Computed values

* SrPtCuAs₂ [#129], (1 0 0) surface plane, 6.5-Å-thick slab: HSE calculated band gap 0.00 eV